| crystal | symmetry | measured | functional | remark | formation enthalpy [eV per atom] |
|---|---|---|---|---|---|
| Li2MgIn | Fm-3m | - | PBEsol+D3(BJ) | - | -0.3 |
| ZrCoGe2Si2 | R3m | - | PBE | - | -0.4 |
| Rb2CuBiCl6 | P4/mmm | - | PET-MAD-S 1.6 (machine-learned potential) | - | -1.4 |
| Nb2HfCN2 | I4/mmm | - | RPBE | doubtful: it includes the strain energy of another functional's geometry | -0.9 |
| MgZnAl4O8 | F-43m | - | PBE | - | -2.8 |
| Bi5Sb3Se12 | Pm | - | PBEsol | - | -0.3 |
| Ga2AlBi3 | I-4m2 | - | PW91 | doubtful: it includes the strain energy of another functional's geometry | 0.0 |
| Ti3Ta2NbC6 | P3m1 | - | PBEsol | - | -0.8 |
| NaLi5As2 | P3m1 | - | PBEsol | - | -0.6 |
| NaAu4Bi2 | R-3m | - | WC | doubtful: it includes the strain energy of another functional's geometry | 0.0 |
| RuNiGeSi | Pmn21 | - | MACE-MPA-0 (machine-learned potential) | - | -0.4 |
| sodium oxide (Na2O) | Pn-3m | Na2O (anti-fluorite, Fm-3m): formation enthalpy -99.4 kcal/mol, or -1.44 eV/atom (298 K) | MACE-MPA-0 (machine-learned potential) | - | -1.0 |
| Nb3WO8 | C2/m | - | r²SCAN | - | -2.5 |
| InGa4AsSb4 | R3m | - | PET-MAD-S 1.6 (machine-learned potential) | - | -0.2 |
| Zn3SeTe2 | C222 | - | vdW-DF-C09 | - | -0.4 |
| SnC | P63mc | - | PBE | - | 0.8 |